Calculated properties

cubic MgCu4In (space group F-43m), H in an interstitial position
functional: r²SCAN
H binding energy (one added atom): -0.29 eV
volume change on inserting one H atom: 3.8 Å^3
ΔM_tot of the cell on adding one H atom: 0.00 Bohr magnetons

monoclinic Hf6C5 (space group C2/m), H in an interstitial position
functional: r²SCAN
H binding energy (one added atom): 0.73 eV
volume change on inserting one H atom: -0.1 Å^3
ΔM_tot of the cell on adding one H atom: 0.00 Bohr magnetons